DFT results

adsorbed MoO2Cl2 on clean RuAl(110), adsorbed without dissociation, 1.00/nm² by r2SCAN+rVV10 (remark: partly dissociated, with a bond stretched by over 18%; at best metastable, as a reacted form is lower in r2SCAN+rVV10) -> largest change in Mo–Cl bond distance upon adsorption 0.531 Å, largest change in Mo–O bond distance upon adsorption 0.275 Å